Simulation summary

crystal, symmetry, case, functional, remark, result
reaction CH3OH* → CH3* + OH* on Rh(111) precovered with 1.9 (MeCp) per nm², -, 1.57 nm² cell, harmonic transition-state theory on r2SCAN+rVV10//rev-vdW-DF2, the same calculation in rev-vdW-DF2 missed its lab check on clean surfaces' barriers; the slab's lower magnetic state isn't used, "log10 of the forward rate coefficient in s⁻¹ at 200 °C -8.4; log10 of the forward rate coefficient in s⁻¹ at 300 °C -4.9; log10 of the forward rate coefficient in s⁻¹ at 400 °C -2.4; log10(k_rev/s⁻¹) at 300 °C, per site at unit coverages -7.6; log10(sr) at 300 °C, with sr the reactive sticking coefficient without blocking by the layer -14.9"
adsorbate-free Mo (110) facet, -, "O atom (bonded to C and Si) of intact adsorbed (3-aminopropyl)triethoxysilane, coverage 0.65 per nm²", RPBE ΔSCF on r2SCAN+rVV10 geometries, "not checked against measurements; the hole is probably overscreened in this small cell; a charge-transfer final state, so the main line may lie higher", "core-level O 1s binding-energy shift (relative to O bonded to C and Si in gaseous APTES, after adding the adsorbate-free surface's work function) 0.18 eV"
"Si nitride Si-N bond cleavage by H2PO4⁻ (Si(NH2)(OH)2-N(SiH3)2 cluster, aqueous phase)", -, "3 further explicit waters, etchant at 1 mol/L, associative path", ωB97M-V/C-PCM//B3LYP-D4, "this method missed its lab check; probably overstates the barrier, as another protonated group would leave first; ωB97M-V's Si-N barriers are far below those from measured etch rates", "overall free-energy barrier ΔG‡ (25 °C, largest climb from the reactants or any earlier minimum) 42.7 kJ mol⁻¹; log10 of the per-bond transition state theory rate in s⁻¹ at 25 °C in 1 M etchant 5.3"
Hf2Si2O5N2 (amorphous), -, "one H2 molecule, at one cell's bottleneck, in a ring of 3 Hf, 2 Si, 2 N and 3 O atoms, centred 1.61 Å from the nearest atom of the undisturbed glass, closest contact H to O 1.75 Å", PBE0-D3(BJ) on r2SCAN+rVV10 geometries, not checked against measurements; a learned potential made the glass, "energy barrier for permeation from the gas phase to the highest saddle point on the most favourable path through the glass 0.97 eV; diffusion barrier (highest point on the lowest-barrier path through the glass, relative to the lowest-energy site) 1.12 eV"
"Si-Si bond breaking in Si(OH)F-Si by HF2⁻/NH4⁺ in water, edge site, ten-atom Si cage with H termination, (100)-face cluster model", -, "3 further explicit waters, etchant at 1 mol/L, its parts already together, associative path", ωB97M-V/SMD//B3LYP-D4, this method missed its lab check, "contribution of the gas-phase electronic energy to Δ‡G at T = 25 °C -18.7 kJ mol⁻¹; ΔΔG‡_solv (continuum model, 25 °C) -1.0 kJ mol⁻¹; ZPE contribution to ΔG‡ at 25 °C 6.8 kJ mol⁻¹; thermal enthalpy part of the Gibbs energy barrier at 25 °C -0.3 kJ mol⁻¹; entropic barrier −TΔS‡ at 25 °C 55.1 kJ mol⁻¹"
diamond-cubic germanium, -, "N-O pair (N_{Ge}–O_{i}), at the measured lattice, charge 0, spin 1/2, about C1 symmetry, nucleus: O with 2 Ge at 1.77 to 1.80 Å, part of the defect, 3.48 Å from the atom with the most spin", HSE06 hybrid DFT, "rough, as it's sensitive to the k-mesh", isotropic ¹⁷O hyperfine constant A_iso -2.67 MHz; anisotropic ¹⁷O hyperfine coupling constant b (A∥ = a + 2b) -0.74 MHz
amorphous In-Ga-Zn oxide (In:Ga:Zn = 1:1:2), -, "O atom (bonded to 1 In, 1 Ga and 1 Zn; 3.09 Å from the defect) at interstitial H (charge -1; as H on metal; nearest metals Zn at 1.6 Å, Ga at 1.8 Å, Zn at 2.9 Å, Ga at 3.0 Å and Ga at 3.3 Å)", HSE06 on r2SCAN geometries, such values missed their lab check; a learned potential made the glass; usually not the lowest form at this charge; includes a lasting rearrangement of the glass, nuclear quadrupole coupling constant C_Q of ¹⁷O 4.71 MHz
amorphous In-Ga-Zn oxide (In:Ga:Zn = 1:2:1), -, "O atom (bonded to 1 In and 2 Ga; 3.29 Å from the defect) at interstitial H (charge +1; as a hydroxyl; nearest metals Ga at 2.5 Å, Zn at 2.5 Å, Zn at 2.6 Å, In at 2.8 Å and Ga at 3.0 Å)", HSE06 on r2SCAN geometries, such values missed their lab check; a learned potential made the glass, nuclear quadrupole coupling constant C_Q of ¹⁷O 5.59 MHz
CC(O)CHC(CF)O adsorbed on Al/Cu-terminated η2-CuAl(001) (axes b < c < a), -, -, rev-vdW-DF2, "the surface itself rearranges; some starts fell apart, so it may be short-lived", C–H bond length in the adsorbate 1.09 angstrom; C–F bond length in the adsorbate 1.54 angstrom
polar Pca2₁ phase of HfO2 with 6.25 cat.% Sc and compensating vacancies on 1.56% of O sites, -, "(111) film at +1% biaxial strain, one quasi-random Hf30Sc2O63 cell, uniform polarization reversal with the polar and spacer layers swapping roles", DFT (PBEsol), not checked against measurements; another path to the same state is lower, polarisation switching barrier 87.8 meV per formula unit
single In atom on unsupported pristine monolayer hexagonal BN at 4% equibiaxial tensile strain, -, -, r2SCAN+rVV10, this method missed its lab check, "Eb at the lowest-energy site, relative to the free atom (positive = bound) 0.35 eV; relative energy of the permeation transition state (reference: isolated atom) 7.43 eV; relative energy of the deepest site (zero: In atom in its bulk) 2.29 eV; E_f of the penetration transition state (μ_In = bulk In) 10.07 eV"
"hydroxylated m-HfO2(-111) surface (OH coverage: 2.3 nm⁻² terminal, 2.3 nm⁻² bridging)", -, "band of the twist of CH2 bonded to C and Si (mixed with the rock of CH3 bonded to C; the higher in wavenumber of 2 such; one mode per cell) at the reacting site after the step O-H* + Si(nPr)Cl3 → O-Si(nPr)Cl2* + HCl, 1.3 nm² cell", r2SCAN+rVV10, the product may have lower forms, share of the assigned vibration in the band 35 %
titanium carbide, "Fm-3m, cubic", "I in an interstitial position (I_{i}), I takes a site of C and pushes that atom out, under 1 bar each of HI and H2, if no compound forms", r2SCAN+rVV10 on rescaled r2SCAN geometries, "not checked against measurements; the small cell strains the interstitial, raising its energy", log₁₀ solubility of I (I/host atomic ratio) at 100 °C -136.5; log₁₀ solubility of I (I/host atomic ratio) at 400 °C -77.9; log₁₀ solubility of I (I/host atomic ratio) at 800 °C -50.6
anatase-phase TiO2 (space group I41/amd) with 0.781% of the O atoms replaced by F (4.6×10²⁰ cm⁻³), -, "periodic array of neutral dopants, at the undoped r2SCAN lattice, no spin-orbit coupling", TASK on r2SCAN geometries, not checked against measurements, Fermi energy EF above the conduction-band minimum (CBM) 0.197 eV
α-Ga2O3 (R-3c) with 1.56 at.% of the Ga sublattice occupied by Si (6.5×10^20 cm^-3), -, "periodic array of neutral dopants, at the undoped r2SCAN lattice, no spin-orbit coupling", LAK on r2SCAN geometries, not checked against measurements, "εF − εc for rigid undoped-host bands at matched electron concentration 0.864 eV; DOS at the Fermi level in the rigid-band approximation (undoped host, same electron density) 1.3e+21 per eV per cm³"
corundum (alumina), -, "Ca-Y pair (CaAl–YAl), charge -1, atom: Ca with 6 O at 2.06 to 2.34 Å, part of the defect", PBEsol ΔSCF on r2SCAN geometries, "such values missed their lab check, which had only other elements", Ca 2p core-level shift with respect to Ca_Al in the -1 charge state 0.06 eV
As2Se3 (amorphous), -, "reaction Se-Se + HCl → Se-Cl + H-Se of one molecule with one Se-Se bond, lowest found in a search over such bonds", r2SCAN+rVV10, "barely checked against measurements; a learned potential made the glass; probably about 0.2 eV too low, to judge by coupled cluster on molecules", relative TS energy ΔETS (w.r.t. the gas-phase reactant and guest-free glass) 0.68 eV
Mo3Si, Pm-3n, "interstitial S, most stable site, S next to 1 Si and 4 Mo, host Si displaced off the lattice sites", r2SCAN meta-GGA, -, shortest S-Si interatomic distance 1.98 angstrom; shortest S-Mo interatomic distance 2.20 angstrom; off-center displacement of S from the vacancy at the nearest ideal Si site 1.21 angstrom
gas-phase protolysis Ir(MeCp)(cod) + N2H4 → Ir(NH2NH)(cod) + MeCpH, -, "MeCpH: 1-methylcyclopentadiene, cod: 1,5-cyclooctadiene", ωB97M-V//ωB97X-D3(BJ), -, Eckart transmission coefficient for the highest-energy transition state at 100 °C 1; Eckart transmission coefficient for the highest-energy transition state at 200 °C 1; Eckart transmission coefficient for the highest-energy transition state at 300 °C 1; Eckart transmission coefficient for the highest-energy transition state at 400 °C 1
molybdenum disilicide, "I4/mmm, tetragonal", Si-site vacancy (VSi), r2SCAN meta-GGA, this method missed its lab check on diffusion in compounds; may not be converged with the cell's size, "activation enthalpy of diffusion perpendicular to c, ΔHf + ΔHm, at stoichiometry and 300 °C 2.96 eV; defect formation energy plus migration barrier along the c axis, stoichiometric crystal at 300 °C 3.68 eV"
additional O atom in a-Ni50Ta50, -, "mean over cells, most stable site half filled in equilibrium with ideal triplet O2 gas", RPBE on rescaled r2SCAN geometries, "not checked against measurements; the glass itself settled at a site, which makes this unsure; a most stable site has a host atom moved to another place, and a lower one may have been missed; a learned potential made the glass", log₁₀[p_gas(25 °C)/bar] -100.8; log₁₀[p_gas(100 °C)/bar] -78.6; log₁₀[p_gas(400 °C)/bar] -39.4
In-Zn-O in the amorphous phase (In:Zn at. ratio 5:1), -, "O atom (bonded to 3 In and 1 Zn at 1.91 to 2.23 Å), defect-free, quenched sample 6", r2SCAN with semicore states, "such values missed their lab check; a learned potential made the glass; the sign means little, as η is near 1", nuclear quadrupole coupling constant C_Q of ¹⁷O 0.73 MHz
a-Ga2O3, -, "O atom (bonded to 3 Ga; 3.09 Å from the defect) at an O vacancy (charge 0; the missing O was bonded to 3 Ga; nearest metals Ga at 1.6 Å, Ga at 1.6 Å, Ga at 2.7 Å, Ga at 3.1 Å and Ga at 3.6 Å)", LAK on r2SCAN geometries, such values missed their lab check; a learned potential made the glass, nuclear quadrupole coupling constant C_Q of ¹⁷O 4.71 MHz
amorphous Ta2O5 with a surface OH density of 4.7 nm⁻², -, "etch step *Ta + *OH + HF(g) + NH3(g) → *Ta-F + H2O(g) + NH3(g) (HF turning OH into H2O, with NH3 as the proton's relay), at a site with one Ta that starts bonded to O at 1.88, O at 1.89, O at 1.90, O at 1.91 and O at 2.05 Å, 1.27 nm² cell", r2SCAN+rVV10, "one patch of a glass that a learned potential made; the saddle covers only a later part of the step; the surface is metastable, as it has a lower form", ν_imag(TS) (lower bound) 266 1/cm